Computed values

At the r²SCAN ΔSCF on r²SCAN+rVV10 geometries level, a C atom (in C2H6InO3; bonded to 2 H, O and In) of the adsorbed product of the step O-InMe2* + O3 → O-InMe(CH2-OOOH)* (earlier: InMe3 binds at O-H and loses Me as CH4) on α-cristobalite SiO2(101) with 4.9 single silanols per nm² (coverage 0.61 per nm²) (remark: not checked against measurements; the product may have lower forms) shows a core-level C 1s binding-energy shift (relative to C bonded to 3 H and In in gaseous InMe3) of 1.43 eV, an initial-state part of the C 1s shift (relative to C bonded to 3 H and In in gaseous InMe3) of 2.16 eV and a final-state (screening) part of the C 1s shift (relative to C bonded to 3 H and In in gaseous InMe3) of -0.73 eV.
At the PBEsol ΔSCF on r²SCAN+rVV10 geometries level, a C atom (in C8H20N2Si; bonded to 3 H and C; one of 4 alike) of reacted SiH2(NEt2)2 (split into C8H20N2Si (on Ru) and 2 × H (on Ru)) on uncovered (0001) face of ruthenium (surface coverage 0.63 nm⁻²) (remark: not checked against measurements; other products may be lower; a charge-transfer final state, so the main line may lie higher) shows a core-level C 1s binding-energy shift (relative to C bonded to 3 H and C in gaseous SiH2(NEt2)2, after adding the adsorbate-free surface's work function) of -0.17 eV.
According to r²SCAN ΔSCF, C on Si's site next to Cl on C's site in 4H-SiC (P63mc) (4H polytype, charge +1, on the C site with 4 Si at 1.88 to 1.90 Å and the Si site with 4 C at 1.88 to 1.89 Å, atom: C with 3 C at 1.61 to 1.62 Å, part of the defect) (remark: such values missed their lab check) has a core-level C 1s binding-energy shift (relative to the mean over C's sites in the perfect crystal) of 1.52 eV, an initial-state part of the C 1s shift (relative to the mean over C's sites in the perfect crystal) of 2.11 eV and a final-state (screening) part of the C 1s shift (relative to the mean over C's sites in the perfect crystal) of -0.59 eV.
At the r²SCAN ΔSCF on r²SCAN+rVV10 geometries level, a C atom (bonded to 2 H and C, and to Ir of the surface; one of 2 alike) of intact adsorbed C2H4 on Ir(111), with a quarter layer of O in fcc hollows (2×2) (coverage 0.98 per nm²) (remark: not checked against measurements) shows a core-level C 1s binding-energy shift (relative to C bonded to 2 H and C in gaseous C2H4, after adding the adsorbate-free surface's work function) of -1.55 eV, an initial-state part of the C 1s shift (relative to C bonded to 2 H and C in gaseous C2H4, after adding the adsorbate-free surface's work function) of 1.74 eV and a final-state (screening) part of the C 1s shift (relative to C bonded to 2 H and C in gaseous C2H4, after adding the adsorbate-free surface's work function) of -3.29 eV.
At the HSE06 ΔSCF on r²SCAN geometries level, Al on Si's site next to interstitial C in diamond cubic Si (Fd-3m) (charge -1, atom: C with 3 Si at 1.76 to 1.80 Å, part of the defect) (remark: such values missed their lab check; one k-point can split like atoms by about 0.3 eV) shows a core-level C 1s binding-energy shift (relative to C on Si's site at charge 0) of -3.01 eV.
According to RPBE ΔSCF on r²SCAN+rVV10 geometries, a C atom (bonded to 3 H and Al, and to Ti of the surface; one of 3 alike) of intact adsorbed AlMe3 on clean (001) face of TiSi₂ in the C54 structure (surface coverage 0.64 nm⁻²) (remark: not checked against measurements; the thin slab distorts; the surface is metastable, as it has a lower form; a bond of the surface opens) has a core-level C 1s binding-energy shift (relative to C bonded to 3 H and Al in gaseous AlMe3, after adding the adsorbate-free surface's work function) of -1.68 eV.
According to PBEsol ΔSCF on r²SCAN geometries, a pair made of oxygen-site carbon and hydrogen at an interstitial site in monoclinic hafnium dioxide (P2₁/c) (charge +1, on the O site with 3 Hf at 2.04 to 2.14 Å, atom: C with 1 H at 1.09 Å, 1 O at 1.53 Å and 3 Hf at 2.18 to 2.84 Å, part of the defect) (remark: such values missed their lab check) has a core-level C 1s binding-energy shift (relative to interstitial C at charge +4) of -8.08 eV.
According to PBEsol ΔSCF on r²SCAN+rVV10 geometries, a C atom (bonded to 3 H and Al) of intact adsorbed AlMeCl2 on bare RuAl(110) (coverage 1.00 per nm²) (remark: not checked against measurements; at best metastable, as a reacted form is lower) has a core-level C 1s binding-energy shift (relative to C bonded to 3 H and Al in gaseous AlMeCl2, after adding the adsorbate-free surface's work function) of -2.61 eV.
At the r²SCAN ΔSCF on r²SCAN+rVV10 geometries level, a C atom (bonded to 2 H, N and C) of intact adsorbed BuNH2 on uncovered (110) face of molybdenum (surface coverage 0.89 nm⁻²) (remark: not checked against measurements) shows a core-level C 1s binding-energy shift (relative to C bonded to 2 H, N and C in gaseous BuNH2, after adding the adsorbate-free surface's work function) of -0.53 eV, an initial-state part of the C 1s shift (relative to C bonded to 2 H, N and C in gaseous BuNH2, after adding the adsorbate-free surface's work function) of 1.86 eV and a final-state (screening) part of the C 1s shift (relative to C bonded to 2 H, N and C in gaseous BuNH2, after adding the adsorbate-free surface's work function) of -2.39 eV.
At the HSE06 ΔSCF on r²SCAN+rVV10 geometries level, a C atom (bonded to 3 H and C; one of 3 alike) of intact adsorbed tBuCOOH on Al₂O₃ (amorphous, 7.2 surface OH per nm²) (surface coverage 0.90 nm⁻²) (remark: not checked against measurements; one small patch, and a learned potential made the glass; the surface is metastable, as it has a lower form) shows a core-level C 1s binding-energy shift (relative to C bonded to 3 H and C in gaseous tBuCOOH) of -0.24 eV.
According to PBEsol ΔSCF on r²SCAN+rVV10 geometries, a C atom (in C8H10O2Ru; bonded to 3 H and C; one of 2 alike) of the adsorbed product of the step Ru(dmbd)(CO)3 → Ru(dmbd)(CO)2* + CO* (dmbd = 2,3-dimethylbutadiene) on uncovered (111) face of rhodium (surface coverage 1.01 nm⁻²) (remark: not checked against measurements; the product may have lower forms; a charge-transfer final state, so the main line may lie higher) has a core-level C 1s binding-energy shift (relative to C bonded to 3 H and C in gaseous Ru(dmbd)(CO)3, after adding the adsorbate-free surface's work function) of -1.37 eV.
At the RPBE ΔSCF on r²SCAN+rVV10 geometries level, a C atom (bonded to O and 2 C, and to Ti of the surface) of intact adsorbed hexafluoroacetylacetone (enol) on O-terminated TiN(111) (1 ML of O on the sites of the next N layer, with H on one third of the O atoms) (surface coverage 1.08 nm⁻²) (remark: not checked against measurements; an idealized termination; a bond of the surface opens) shows a core-level C 1s binding-energy shift (relative to C bonded to O and 2 C in gaseous Hhfac, 1.23, 1.43 and 1.54 Å from its heavy neighbours, after adding the adsorbate-free surface's work function) of -5.21 eV.
At the PBEsol ΔSCF on r²SCAN+rVV10 geometries level, a C atom (bonded to N and 2 C; 3.2 Å above the adsorbate-free surface's top heavy atom) of intact adsorbed benzotriazole on pristine NiAl(110) (surface coverage 1.08 nm⁻²) (remark: not checked against measurements) shows a core-level C 1s binding-energy shift (relative to C bonded to N and 2 C in gaseous benzotriazole, 1.38, 1.40 and 1.41 Å from its heavy neighbours, after adding the adsorbate-free surface's work function) of -0.45 eV.
At the HSE06 ΔSCF on r²SCAN geometries level, C on Si's site in β-Si3N4 (P63/m) (charge -2, atom: C with 3 N at 1.51 to 1.53 Å and 1 Si at 1.94 Å, part of the defect) (remark: such values missed their lab check) shows a core-level C 1s binding-energy shift (relative to C on Si's site at charge 0) of -4.63 eV.
According to r²SCAN ΔSCF on r²SCAN+rVV10 geometries, a C atom (in C4F2; bonded to F and 2 C) of reacted hexafluorobutadiene (split into C4F2 (on N and Ta) and 4 × F (on Ta)) on distorted, bare (100) slab of cubic TaN (surface coverage 0.65 nm⁻²) (remark: not checked against measurements; the thin slab distorts; the surface is metastable, as it has a lower form; the slab is probably too thin, so it may be 0.4 eV off; other products may be lower) has a core-level C 1s binding-energy shift (relative to C bonded to 2 C and F in gaseous C4F6, after adding the adsorbate-free surface's work function) of -4.79 eV, an initial-state part of the C 1s shift (relative to C bonded to 2 C and F in gaseous C4F6, after adding the adsorbate-free surface's work function) of -0.69 eV and a final-state (screening) part of the C 1s shift (relative to C bonded to 2 C and F in gaseous C4F6, after adding the adsorbate-free surface's work function) of -4.10 eV.